1. VBiO<sub>3</sub> (space group Pnma, orthorhombic), (100) surface plane, 5.6 Å film: HSE12 (remark: doubtful: this k-mesh is coarse for a metal) VBM depth below vacuum 4.19 eV
2. LaOAt (space group P4/nmm, tetragonal), two-dimensional (2D) nanosheet, 1 layer: r²SCAN+D3(BJ) VBM depth below vacuum 6.24 eV
3. W<sub>2</sub>S<sub>3</sub>Te (space group P2/m, monoclinic), two-dimensional (2D) nanosheet, 3 layers: rVV10 (remark: doubtful) VBM depth below vacuum 4.40 eV
4. In<sub>4</sub>GaAs<sub>4</sub>Sb (space group Imm2, orthorhombic), (100) surface plane, 8.6 Å film: AM05 VBM depth below vacuum 4.55 eV
5. CdSbO<sub>2</sub>Cl (space group P2<sub>1</sub>/m, monoclinic), (010) surface plane, 8.0 Å film: HISS+SOC VBM depth below vacuum 6.89 eV
6. ScGa2AlO6 (space group C2/c), (001) surface, 10.3 Å film: PBEsol VBM depth below vacuum 6.58 eV
7. ZrS2Br2, Sb substituting for S (site 1 of 2) in a sheet, 25% Sb: r²SCAN+rVV10 (remark: doubtful) VBM depth below vacuum 5.68 eV
8. orthorhombic perovskite LaYO<sub>3</sub>, (100) surface plane, 6.0 Å film: vdW-DF-cx VBM depth below vacuum 5.00 eV
9. In<sub>2</sub>Ga<sub>4</sub>Te<sub>5</sub>Se, two-dimensional (2D) nanosheet: r2SCAN (remark: doubtful) VBM depth below vacuum 5.34 eV
10. Hg<sub>2</sub>Zn<sub>3</sub>Se<sub>3</sub>Te<sub>2</sub> (space group Cm, monoclinic), (010) surface plane, 4.2 Å film: HSE06 VBM depth below vacuum 5.97 eV
11. Sb<sub>2</sub>Te<sub>3</sub> (space group P-3m1, trigonal), two-dimensional (2D) nanosheet, 2 layers: rVV10 VBM depth below vacuum 4.98 eV
12. HfPt<sub>2</sub>S<sub>3</sub>Se<sub>3</sub> (space group Cm, monoclinic), two-dimensional (2D) nanosheet, 1 layer: rVV10 (remark: doubtful) VBM depth below vacuum 5.70 eV
13. Rb<sub>2</sub>NaIrBr<sub>6</sub> (space group P-3m1, trigonal), (10-10) surface plane, 12.7 Å film: r²SCAN+SOC VBM depth below vacuum 4.92 eV
14. Ra<sub>2</sub>MgF<sub>6</sub> (space group I4/mmm, tetragonal), (100) surface plane, 4.1 Å film: SOGGA VBM depth below vacuum 7.79 eV
15. LaCN<sub>2</sub>F (space group P2<sub>1</sub>/m, monoclinic), (110) surface plane, 9.4 Å film: PBEsol VBM depth below vacuum 5.34 eV
16. K<sub>2</sub>SnBr<sub>4</sub> (space group C2/m, monoclinic), (100) surface plane, 12.4 Å film: HSE06 VBM depth below vacuum 6.81 eV